First-principles data

With PBEsol on HSE06 geometries, we obtain for Mo on Zn's site in wurtzite ZnO in P63mc (charge +2, spin 1, about C3v symmetry, nucleus: Zn with 4 O at 1.93 to 2.05 Å, 3.36 Å from the atom with the most spin, mean of 6 alike) (remark: the isotropic part lacks core polarization) a ⁶⁷Zn isotropic hyperfine interaction A_iso of 3.04 MHz and a ⁶⁷Zn dipolar hyperfine coupling T (A∥ = a_iso + 2T) of 0.17 MHz.